First-principles data

r²SCAN gives Sr2RhZn4Ga3 in P-4m2 a ρ × λ (worst axis) of 47.8 ×10⁻¹⁶ Ω m².
r²SCAN gives BaCa2Ga2Al2 in R-3m a bare conduction-electron plasma energy Ep of 2.92 eV, a minimum Drude plasma frequency over polarization directions of 2.27 eV, a lowest plasmon frequency of 11.27 eV, a fraction of incident sunlight absorbed by an opaque specimen of 51 %, a luminous transmittance of a 10 nm thick film of 18 % and a bandwidth of hyperbolic dispersion of 0.00 eV.
r²SCAN gives ZrFe2SiC in Cmcm a total magnetic moment per atom of 0.00 μB/atom.
r²SCAN gives SrAg2Se2 in R-3m a minimum Ag–Se interatomic distance of 2.71 Å and a minimum Sr–Se interatomic distance of 3.09 Å.
r²SCAN predicts that Sc6BiAs2Se3 in C2/m has an EFG tensor eigenvalue Vzz for Bi of 4.27 ×10²¹ V/m², an electric field gradient asymmetry η at the bismuth nucleus of 0.77, a magnitude of CQ(Bi) of 43.6 MHz, a highest ν_NQR(Bi) of 6.90 MHz, an EFG tensor eigenvalue Vzz for As of 0.61 ×10²¹ V/m² and an electric field gradient asymmetry η at the arsenic nucleus of 0.93.
r²SCAN gives V4Ru5Pd in P4/mmm a Pd local moment of -0.04 μB.
r2SCAN+rVV10 shifted to the HSE06 gap gives C14H20N6NiS4 in P-1 a 589 nm refractive index along an indicatrix axis inclined at 20° to a of 1.59, a RI at 589 nm (20° from the c axis) of 2.20 and a RI at 589 nm (vibration direction 36° from b) of 2.31.
r2SCAN+rVV10 gives C18H16O2 in P21/c an electron effective mass along [010] of 1.1 m_0, an effective mass of electrons at an angle of 7° to the crystallographic c axis of 2.4 m_0 and a CB effective mass me* at 7° from the a* direction of 9.0 m_0.